formula  space group  case  theory  remark  result
ordered Sc₀.₂₅Al₀.₇₅N  No. 8  -  r²SCAN  -  crystallographic density Dx 3.33 g cm⁻³; energy above the convex hull of competing phases 160 meV per atom
Sn₄RhBa  No. 63  -  r²SCAN  -  bulk modulus B 62 GPa
CsCl-type RuSi  Pm-3m  (110) surface  r²SCAN  -  surface formation energy 1.68 J/m²
OsSn₇Zn₈Cu₈Ag₈Se₃₂  No. 82  -  r²SCAN+rVV10  -  crystallographic density Dx 5.88 g cm⁻³; energy above the convex hull of competing phases 56 meV per atom; cohesion energy 3.37 eV/atom
CdMgSi₂As₄  No. 82  Al interstitial  the study of a defect in DD-RSH-CAM (with r²SCAN's lattice and size correction)  -  donor level below the CBM (DD-RSH-CAM) 0.33 eV; DD-RSH-CAM acceptor ionisation energy of the defect, measured from the valence band edge 1.61 eV; DD-RSH-CAM energy separation between the deepest defect level and the nearer of the VBM and CBM 0.93 eV
CaGeF₆  No. 225  -  r²SCAN  -  modulus of elasticity in shear 27 GPa; Young's modulus 72 GPa
NiW₃B₃(113)  No. 63  -  learned potential, on a structure that it relaxed and DFT didn't  -  E_ads(O) from an ML potential on its own relaxed geometry without DFT relaxation -1.077 eV
Mg₈TlSb₇F₄₀  No. 1  spin polarization neglected  r²SCAN  -  E_form -2.98 eV/atom
defect chalcopyrite zinc indium telluride  -  -  the study of doping limits (r²SCAN+rVV10, against HSE06's band edges)  -  upper limit of the Fermi level under n-type doping, measured down from the CBM 0.35 eV; p-type doping limit above the VBM 0.46 eV
Ta3Si  P42/n  -  r²SCAN+rVV10  -  net spin moment 0.00 μB per atom
Al₁₆Ag₁₅KTe₈Se₂₄(112)  No. 1  -  r²SCAN  -  surface formation energy 0.37 J/m²
PtRe₂Ti₃  No. 123  -  r²SCAN  -  atomic volume 15.2 Å^3/atom
CsNdTe2  R-3m  -  r²SCAN+rVV10  -  crystallographic density Dx 5.38 g cm⁻³; energy above the convex hull of competing phases -101 meV per atom
Sc5AsS4  C2/m  -  r²SCAN+rVV10  -  E_form -2.05 eV/atom
Sn₁₅RhMg₁₆O₄₈  No. 146  -  r²SCANh  -  atomic volume 11.1 Å^3/atom
Mn3MoS6  P-1  (-213) surface  r²SCAN  on (−213), next to Mn and S  energy barrier for dissociating gaseous H₂ on the surface (r²SCAN) 0.764 eV; r2SCAN dissociative adsorption energy of H₂ (adjacent fragments) 0.53 eV; transition-state energy ETS for dissociative adsorption of H₂ (r²SCAN) 0.76 eV